First-principles data

crystal & symmetry & system & method & remark & result \\
\hline
Cd$_{2}$OSe & #62 & - & r2SCAN & without LO-TO splitting & maximum zone-center phonon frequency (no LO-TO splitting) 489 cm^-1 \\
HfPdAs & P-62m & - & r2SCAN & - & one-dimensional rms displacement of Hf atoms at 298 K 0.084 Å; one-dimensional rms displacement of Pd atoms at 298 K 0.092 Å; one-dimensional rms displacement of As atoms at 298 K 0.079 Å \\
willemite-type zinc germanate & - & - & r2SCAN & - & phonon contribution to the Helmholtz free energy (T = 50 K) 68 meV per atom; phonon contribution to the Helmholtz free energy (T = 100 K) 66 meV per atom; phonon contribution to the Helmholtz free energy (T = 200 K) 55 meV per atom; phonon contribution to the Helmholtz free energy (T = 298 K) 37 meV per atom; phonon contribution to the Helmholtz free energy (T = 600 K) -54 meV per atom; phonon contribution to the Helmholtz free energy (T = 1000 K) -230 meV per atom \\
ZnCoSi$_{2}$O$_{6}$ & #15 & for T = 600 K & r2SCAN+U & - & phonon thermal conductivity 3.3 W/mK; lattice thermal conductivity κ$_{pure}$ of isotopically pure material 3.3 W/mK; polycrystalline lattice thermal conductivity (100 nm grain size) 2.8 W/mK; lattice heat diffusivity 1.0 mm²/s; heat capacity at constant volume (C$_{v}$) 3.30 MJ/(m³ K); anharmonic phonon line width in % of frequency (heat-capacity-weighted average) 4.4 \\